[r2SCAN meta-GGA] EuGdLuO4 in Pmc21: ρ_calc = 8.99 g/cm³, E_compound − E_competing phases = 18 meV/atom, cohesion energy = 6.68 eV/atom
[r2SCAN meta-GGA] PrNiTeO6 in Pna21: ρ_calc = 6.51 g/cm³, E_compound − E_competing phases = 81 meV/atom
[r2SCAN meta-GGA] NaMgPtSi in P63mc: ρ_calc = 5.82 g/cm³, cohesion energy = 3.80 eV/atom, D(EF) = 0.28 per eV per atom
[r2SCAN meta-GGA] HfFe2Si2 in I4/mmm, ISPIN = 1: ρ_calc = 8.62 g/cm³, cohesion energy = 5.44 eV/atom, D(EF) = 0.488 per eV per atom
[DFT (PBE)] Sr2CaRuO6 in P21/c: ρ_calc = 4.91 g/cm³, E_compound − E_competing phases = -36 meV/atom, cohesion energy = 5.25 eV/atom, D(EF) = 0.58 per eV per atom
[r²SCAN+rVV10] Hg3Zn2Te5 in Imm2: ρ_calc = 7.14 g/cm³, E_compound − E_competing phases = 8 meV/atom, cohesion energy = 2.11 eV/atom
[r²SCAN+rVV10] KNaLu2Te4 in R-3m: ρ_calc = 6.01 g/cm³, E_compound − E_competing phases = 1 meV/atom, cohesion energy = 4.19 eV/atom
[r2SCAN meta-GGA] NbRh2Be in P4/mmm: ρ_calc = 9.72 g/cm³, E_compound − E_competing phases = 26 meV/atom, cohesion energy = 5.82 eV/atom, D(EF) = 0.65 per eV per atom
[r2SCAN meta-GGA] Ta3Re in Pm-3n: ρ_calc = 17.56 g/cm³, cohesion energy = 8.08 eV/atom, D(EF) = 0.752 per eV per atom
[r2SCAN meta-GGA] ordered Cs0.5Li0.5Si in Fd-3m: ρ_calc = 2.67 g/cm³, E_compound − E_competing phases = 16 meV/atom, cohesion energy = 3.07 eV/atom
[r2SCAN meta-GGA] CsLaHf2S6 in C2/m: ρ_calc = 4.09 g/cm³, E_compound − E_competing phases = 12 meV/atom
[r2SCAN meta-GGA] ThMnPN in P4/nmm: ρ_calc = 7.65 g/cm³, E_compound − E_competing phases = -178 meV/atom, cohesion energy = 5.81 eV/atom